First-principles data

crystal  system  functional  remark  Ta–O distance for the scissile bond (attacked to departing atom) [Å]  distance between the attacked Ta and the F of the molecule [Å]  separation between the incoming molecule's F and the transferred H [Å]  interatomic distance between the departing O and the migrating H [Å]
amorphous Ta2O5  reaction Ta-O + HF → Ta-F + H-O of one molecule with one Ta-O bond, at one 1.9 Å bond picked as typical, with the attacked Ta bonded to 6 O, and the leaving O to 3 Ta at angles of 125° and 140° to the bond, in the product  r2SCAN+rVV10  a learned potential made the glass; the molecule splits at another bond first; the attacked bond doesn't fully break  2.40  1.99  1.67  0.98